Q: What does PBEsol+D3(BJ) give for Al4BiIn2P5 [P3m1, No. 156]?
A: The calculated band gap is 0.00 eV.